Computed values

Indium incorporated on the tin sublattice (In_Sn) (site 1 of 2) in tetragonal La1 Rh4 Sn6 (I-42m) (site fraction 1/18) was studied in rev-vdW-DF2, where its DOS within ~0.4 eV of EF equals 0.412 states/eV per atom.
rhombohedral Au1 Fe1 O6 Sr2 (R-3) was studied in r²SCAN (remark: not the ground state), where its unit cell dimension a equals 5.626 Å, its c lattice constant equals 13.46 Å, its D_calc equals 7.074 g/cc, its mean nearest-neighbour (NN) spacing equals 2.087 Å and its minimum atomic pair distance r_min equals 1.975 Å.